Simulation summary

3R-tantalum diselenide (space group R3m, no. 160) by PBE+D3(BJ) -> formation energy from the elements -0.81 eV/atom
Cd6S3Se2Te (space group P4/mmm, no. 123) by GGA-PBE -> formation energy from the elements -0.41 eV/atom
Hf2Zr2NbN5 (space group Cm, no. 8) by DFT-LDA -> formation energy from the elements -2.29 eV/atom
RbNi2O3 (space group P-1) by PBE+U -> formation energy from the elements -1.11 eV/atom
TaNbP2 (space group P3m1) by GGA-PBEsol -> formation energy from the elements -0.15 eV/atom
InBN2 (space group Pmmn, no. 59) by PET-OMat-S (machine-learned potential) (remark: doubtful: it includes the strain energy of another functional's geometry) -> formation energy from the elements -0.02 eV/atom
AuCu3Sn4 (space group P2/m, no. 10) by PW91 -> formation energy from the elements -0.07 eV/atom
ZrNb3Si4 (space group Pm, no. 6) by PET-MAD-S 1.6 (machine-learned potential) -> formation energy from the elements -0.74 eV/atom
Y3VO7 (space group C222_1, no. 20) by PBE+U -> formation energy from the elements -3.53 eV/atom
Pb2Bi2Te5 (space group P-3m1, no. 164) by DFT-LDA (remark: doubtful: it includes the strain energy of another functional's geometry) -> formation energy from the elements -0.20 eV/atom [lab value: formation enthalpy -225 kJ/mol]
Al3P2Sb (space group P3m1, no. 156) by GGA-PBE (remark: doubtful: it includes the strain energy of another functional's geometry) -> formation energy from the elements -0.41 eV/atom
Li2Cr2CS (space group P4mm, no. 99) by MACE-MPA-0 (machine-learned potential) -> formation energy from the elements -0.27 eV/atom
Ba2LaTaO6 (space group Amm2) by MACE-MPA-0 (machine-learned potential) -> formation energy from the elements -3.12 eV/atom
SnGeSiO6 (space group P2) by r2SCAN meta-GGA (remark: doubtful: it includes the strain energy of another functional's geometry) -> formation energy from the elements -2.03 eV/atom
SrPbHf2O6 (space group P4/nbm, no. 125) by MACE-MPA-0 (machine-learned potential) -> formation energy from the elements -3.14 eV/atom
WP (tungsten phosphide) (space group P-6m2, no. 187) by r2SCAN meta-GGA -> formation energy from the elements -0.43 eV/atom